Computed values

According to PBEsol ΔSCF on r²SCAN+rVV10 geometries, an O atom (in C2F3O2; bonded to C) of reacted CF3COOH (split into C2F3O2 (on Si) and H (on N)) on amorphous Si3N4 with areal densities of 4.3 × 10¹⁴ NH2/cm² and 4.3 × 10¹⁴ NH/cm² (coverage 0.86 per nm²) (remark: not checked against measurements; one small patch, and a learned potential made the glass; the surface is metastable, as it has a lower form; other products may be lower; less sure, as electrons probably drifted into a level that the hole pulls down) has an O 1s binding energy shift relative to O bonded to C in gas-phase CF3COOH of -2.43 eV.

At the PBEsol ΔSCF on r²SCAN geometries level, a V_Y center in cubic yttrium oxide [Ia-3] (charge -3, on the Y site with 6 O at 2.28 Å, atom: O with 3 Y at 2.13 to 2.24 Å, 2.6 Å from the defect) (remark: such values missed their lab check) shows a ΔEB(O 1s) relative to the perfect crystal of -1.43 eV.

At the LAK ΔSCF on r²SCAN geometries level, an O atom (neighbours Ga at 1.88 Å (which has 4 O), Zn at 1.92 Å (4 O), Zn at 1.95 Å (4 O)) in amorphous oxide with a metal composition of In:Ga:Zn = 1:2:1 (defect-free, quenched sample 4) (remark: not checked against measurements; a learned potential made the glass) shows an oxygen 1s core-level binding energy minus its mean value in the film without defects of -0.26 eV.

According to r²SCAN ΔSCF, an O atom (neighbours Ga at 1.85 Å (which has 4 O), Ga at 1.96 Å (5 O), In at 2.09 Å (6 O)) in amorphous oxide with a metal composition of In:Ga:Zn = 2:2:1 (defect-free, quenched sample 6) (remark: not checked against measurements; a learned potential made the glass) has an oxygen 1s core-level binding energy minus its mean value in the film without defects of -0.05 eV.